Computed values

compound & symmetry & system & theory & remark & result \\
\hline
Hf₄NbC₄ & #87 & - & LDA (VWN) & - & computed bandgap energy 0.00 eV \\
NiPt₃ & #129 & - & GGA-PBEsol & - & mean atomic volume 13.9 Å³ per atom \\
Zr₃Fe₂Rh & #123 & - & SevenNet-l3i5 (machine-learned potential) & - & heat of formation -0.42 eV atom⁻¹ \\
ordered Si₁.₅Ge₀.₅C₃ & #8 & under uniaxial strain of +2.4% in the [100] direction, other dimensions fixed & HSE & - & photon energy at which the absorption coefficient reaches 10 μm⁻¹ 4.237 eV; reflectance at 589 nm 22.09 %; 589 nm refractive index 2.773; 589 nm extinction coefficient 0.016; 193 nm refractive index 3.726; 193 nm extinction coefficient 1.189 \\
cubic PuAl₃ & - & under biaxial strain of +1.5% in the (001) plane & r2SCAN+SOC & - & magnetization M 0.00 Bohr magnetons per atom \\
Tl₂SnSeTe & #11 & constrained to the K₂SnSeTe lattice & r²SCAN & - & median optical excitation energy 3.034 eV \\
CoAg₃ & #221 & - & EAM (force field) & - & lowest zone-centre optic mode frequency (negative when imaginary) 120.0 cm-1 \\
FeCuC5N6O & I4mm & - & HSE & - & photon energy at which the absorption coefficient reaches 10 μm⁻¹ 4.341 eV; reflectance at 589 nm 5.927 %; 589 nm refractive index 1.644; 589 nm extinction coefficient 0.000; 193 nm refractive index 2.036; 193 nm extinction coefficient 0.222 \\
CV₂ & #164 & - & HSE & doubtful: the average over energy may be far from the value at the Fermi level itself, and can even change the other way & average DOS within approximately ±0.2 eV of the Fermi level 0.324 states/eV per atom \\
Co2NiIn & P4/mmm & - & r²SCAN & without LO-TO splitting & highest-frequency Γ mode without LO–TO splitting 258 cm-1 \\
B₂CS & #122 & - & AM05 & - & electron effective mass 0.36 m₀ \\
CoAgNi₆ & #10 & - & HSE & doubtful: the cell isn't fully relaxed & heat of formation 0.02 eV atom⁻¹ \\
Co₆NiGe₄ & #156 & - & vdW-DF2 & - & magnetization M 0.29 Bohr magnetons per atom \\
Pb₂GeTe₄ & #11 & - & PET-OMat-S (machine-learned potential) & - & heat of formation -0.18 eV atom⁻¹ \\
BaNi2Ga5 & Immm & - & GGA-PBEsol & - & average DOS within approximately ±0.2 eV of the Fermi level 0.324 states/eV per atom; G_H 48.57 GPa; polycrystalline Young's modulus (Hill) 119.6 GPa; Poisson's ratio from the Hill-averaged bulk and shear moduli 0.232; isotropic aggregate V_P 4.428 km s⁻¹; isotropic aggregate V_S 2.617 km s⁻¹ \\
La4PdAg3 & Pmm2 & +1.5% biaxial strain in the (001) plane & BLYP & - & average DOS within approximately ±0.2 eV of the Fermi level 1.040 states/eV per atom \\